DFT results

CoMn2Si3 in P3 by DFT (r2SCAN) => volume per atom 11 Å3/atom
Al2Fe4Mn4Nb2Zr2Sc in I-4 by DFT (r2SCAN) => calculated density 6.57 g cm⁻³, cohesion energy 4.64 eV/atom, D(EF) 0.873 per eV per atom
IrNiMnScY in Cc by DFT (r2SCAN) => volume per atom 18 Å3/atom
Nb4CrC4 in I4/m by DFT (PBEsol) => volume per atom 11 Å3/atom
WZnN2(01-12) slab in R3m by DFT (r2SCAN) (remark: may be polar) => E_surf 2.1 J/m2
Y2SrSe4 in P2/m by DFT (r2SCAN) => calculated E_gap 1.7 eV
NbGa2O5 in Cc by DFT (r2SCAN) => net magnetization 0.0 μ_B/atom
MgV2Se4 in Pnma by a learned potential, on a structure that the potential relaxed and DFT didn't => volume after relaxation with a machine-learning interatomic potential instead of DFT 19.61 Å3/atom, MLIP formation energy (MLIP-relaxed structure, no DFT relaxation) -0.923 eV/atom, energy relative to competing phases from a machine-learning potential, on a geometry optimized with the potential but not with DFT 136 meV/atom
Sr5As2S2 in Pnma by DFT (r2SCAN) => volume per atom 31 Å3/atom
LiAlMo4O8 in F-43m by r2SCAN+U => heat of formation -2.2 eV/atom
MgAl2SiO6 in Cmcm by DFT (r2SCAN) => calculated E_gap 6.2 eV
InAl3As4 in P-43m by hybrid DFT (HSE06) => net magnetization 0.0 μ_B/atom